LaLuAl2O6 in #155 by DFT (PBEsol) -> mass per unit volume 7.462 g/cc, average nearest-neighbour interatomic distance 1.971 Å, unit cell dimension a 5.285 Å, c-axis lattice parameter 12.80 Å, average nearest-neighbor distance at the 3-coordinate Lu site 2.199 Å
Al4N3P in #215 by DFT (PBEsol) -> lowest q = 0 optical phonon frequency ν_opt (minus sign if imaginary) 236.6 cm-1
ordered PbZr0.5Ti0.5O3 in #99, +1.5% uniaxial strain along [100] by GW (G0W0 from PBEsol) -> calculated band-gap energy 2.87 eV
HfSn3O8 in C222 by DFT (PBEsol) (remark: doubtful) -> direction-averaged hole mass mh (harmonic mean) 3.059 mₑ